DFT results

Crystal  Symmetry  Case  Theory  Remark  Y 3d core-level binding energy shift relative to substitutional Y on the Hf site in charge state -1 [eV]
ordered Hf₀.₅Zr₀.₅O₂  Pc  complex of a Ta atom occupying a Hf lattice site and an Y atom occupying a Zr lattice site (TaHf–YZr), polar orthorhombic phase, Hf and Zr in alternate (001) planes, charge 0, atom: Y with 8 O at 2.19 to 3.05 Å, part of the defect  HSE06 ΔSCF on r²SCAN geometries  such values missed their lab check, which had only other elements  0.27